{"compound": "SnSSe", "space_group": "P63mc", "system": "sheet, 2 layers", "method": "HSEsol", "remark": "doubtful", "CBM depth below vacuum [eV]": 5.47}
{"compound": "intermetallic Co2Al3 (100)", "space_group": "C2/m", "system": "7.4 Å thick film", "method": "EAM (force field)", "remark": "doubtful: the cells may differ in a second way, such as a distortion that only some of them made, so their differences needn't come from the stated change", "γ_surf [J m-2]": 1.26}
{"compound": "tungsten cobalt silicide WCoSi4", "space_group": "P4/mmm", "method": "DFT-PBEsol", "cell length a [Å]": 3.522, "unit-cell parameter c [Å]": 6.718}
{"compound": "BiSb3SeTe5", "space_group": "Cm", "system": "freestanding sheet, 3-layer slab", "method": "PET-OMat-S+D3(BJ) (machine-learned potential)", "cleavage energy E_cl [J m-2]": 0.42}
{"compound": "MnNiP", "space_group": "P-62m", "system": "neutral Mn-on-Ni antisite, 27-atom cell", "method": "DFT-PBE", "mean radial displacement of the defect's first coordination shell (positive outward) [Å]": -0.016, "largest displacement magnitude among host-lattice atoms [Å]": 0.029}
{"compound": "InGa2ScN4", "space_group": "P3m1", "system": "(11-20) surface, 8.4 Å film", "method": "DFT (LDA)", "computed bandgap energy [eV]": 1.37}
{"compound": "Ga3AsN2", "space_group": "I-4m2", "method": "MACE-MPA-0 (machine-learned potential)", "remark": "doubtful: it relaxed to a cell whose proportions differ from the given one's by over 8%", "ΔE_mix vs. F-43m GaN and F-43m GaAs [meV per atom]": 239}
{"compound": "galena (lead sulphide)", "system": "(110) slab, 8.5 Å thick film", "method": "DFT-PBEsol", "valence band maximum below the vacuum level [eV]": 4.50, "experiment": "PbS (Fm-3m): ionisation energy = 5 eV (photoemission threshold)"}
{"compound": "SiGe", "space_group": "R3m", "system": "(11-20) surface, 6.0 Å film, hydrogen-capped", "method": "DFT-PBE", "valence band maximum below the vacuum level [eV]": 4.75}
{"compound": "Nb3Sb", "space_group": "P42/mmc", "system": "under -2.4% of biaxial strain in the (001) plane", "method": "DFT-PBE", "electronic density of states near the Fermi level (within about 0.4 eV) [states/eV per atom]": 0.544}
{"compound": "ordered SrHf0.5Zr0.5N2", "space_group": "C2/m", "method": "DFT-PBEsol", "E_f [eV per atom]": -1.52}
{"compound": "ordered GeTe0.5Se0.5 (11-20)", "space_group": "R3m", "system": "4.0 Å thick film", "method": "DFT-PBE", "CBM depth below vacuum [eV]": 4.10}
{"compound": "ordered Mg0.375Zn0.25Cd0.375S", "space_group": "Pm", "method": "PET-OMAD-S+D3(BJ) (machine-learned potential)", "bulk modulus B_0 [GPa]": 66}
{"compound": "CSi3 (11-20)", "space_group": "R3m", "system": "9.9 Å thick film", "method": "Tersoff (force field)", "γ_surf [J m-2]": 1.09}
{"compound": "Ta2NbC3", "space_group": "C2/m", "method": "PET-OMat-S (machine-learned potential)", "frequency of the lowest Γ-point optical mode (negative values denote imaginary frequencies) [cm-1]": 85.17}
{"compound": "HfTaS2Te2", "space_group": "P2/m", "system": "freestanding sheet, 3-layer slab", "method": "rev-vdW-DF2", "electronic density of states near the Fermi level (within about 0.2 eV) [states/eV per atom]": 0.512}
{"compound": "tantalum selenide Ta2Se", "space_group": "P4/nmm", "system": "neutral point defect V_Se, 24-atom host supercell, Ta-rich regime", "method": "PBE+D3(BJ)", "defect formation enthalpy ΔH_f [eV]": 1.42}
{"compound": "β-ZrSi", "space_group": "Cmcm", "method": "WC", "electronic density of states near the Fermi level (within about 0.2 eV) [states/eV per atom]": 0.275}
{"compound": "NbSb2", "space_group": "C2/m", "method": "PET-OMAD-S (machine-learned potential)", "E_f [eV per atom]": -0.33}
{"compound": "AlIn3N4", "space_group": "P-43m", "method": "DFT-PBEsol", "Voigt–Reuss–Hill shear modulus [GPa]": 64.70, "VRH Young's modulus [GPa]": 169.7, "ΔE_mix vs. F-43m InN and F-43m AlN [meV per atom]": 32.93, "Poisson's ratio (Voigt–Reuss–Hill average)": 0.312, "Vickers hardness (empirical model) [GPa]": 9.770, "polycrystalline longitudinal elastic wave velocity v_l [km s⁻¹]": 6.125}
{"compound": "HfSiC2", "space_group": "R3m", "system": "point defect P_C (next to 1 Hf and 3 Si), sublattice concentration 1/14", "method": "r²SCAN+rVV10", "computed largest eigenvalue gap in the neighborhood of the Fermi level [eV]": 1.284, "computed E_LUMO − E_HOMO [eV]": 0.000}
{"compound": "Ti5Co", "space_group": "R-3m", "method": "DFT-PBE", "computed bandgap energy [eV]": 0.00}
{"compound": "WSeTe", "space_group": "P3m1", "system": "neutral point defect V_Se (site 4 of 4), supercell of 36 atoms", "method": "DFT (LDA)", "computed largest eigenvalue gap in the neighborhood of the Fermi level [eV]": 0.312, "computed E_LUMO − E_HOMO [eV]": 0.312}
{"compound": "In3PAs2", "space_group": "Imm2", "system": "(100) surface, 8.5 Å film", "method": "DFT-PBE", "CBM depth below vacuum [eV]": 3.96}
{"compound": "zinc-blende SnC", "space_group": "F-43m", "system": "(110) surface, 5.3 Å film, hydrogen-capped", "method": "PBE+D3", "valence band maximum below the vacuum level [eV]": 4.69}
{"compound": "ordered In0.5Ga0.5S", "space_group": "R3m", "system": "freestanding sheet, thickness 1 layer", "method": "PBE+D3(BJ)", "cleavage energy E_cl [J m-2]": 0.29}
{"compound": "L12 FeCu3", "method": "DFT-PBE", "remark": "not the ground state", "net magnetic moment μ [μB/atom]": 0.65}
{"compound": "intermetallic AuNiPdSn (11-20)", "space_group": "P3m1", "system": "4.0 Å thick film", "method": "WC", "remark": "doubtful: it includes the strain energy of another functional's geometry", "γ_surf [J m-2]": 1.13}
{"compound": "Fe2P-type Pt2Ge (10-10)", "space_group": "P-62m", "system": "11.7 Å thick film", "method": "DFT-PBEsol", "workfunction [eV]": 5.15}
{"compound": "ordered Sb2S1.5Te1.5", "space_group": "P21/m", "method": "MACE-MPA-0+D3(BJ) (machine-learned potential)", "E_f [eV per atom]": -0.21}
{"compound": "D022 tantalum trialuminide", "system": "neutral point defect V_Ta, 36-atom host supercell, Ta-rich regime", "method": "revPBE", "remark": "doubtful: it includes the strain energy of another functional's geometry", "defect formation enthalpy ΔH_f [eV]": 1.72}
{"compound": "ordered Sc0.75Al0.25N", "space_group": "R-3m", "system": "neutral point defect V_Al, 32-site supercell, all Δμ = 0 relative to the elemental phases", "method": "DFT-PBEsol", "defect formation enthalpy ΔH_f [eV]": 8.18}